Simulation summary

monoclinic HfSnO4 in Pm, no. 6 was studied in HSE06, where its cell volume per atom equals 11.6 A^3/atom.